With DFT (PBE), we obtain for TiAl$_{2}$ (Immm) (in the NiAl$_{2}$ lattice) a density of states within about 0.2 eV of the Fermi level of 1.359 states/eV per atom and a mean Fermi velocity of 2.514 10⁵ m/s. Calculations on AgBiGe$_{2}$P$_{4}$ (I$\bar{4}$) (+2% biaxial strain in (001), no Poisson relaxation) with PBEsol+D3(BJ) yield a density of states within about 0.2 eV of the Fermi level of 0.165 states/eV per atom.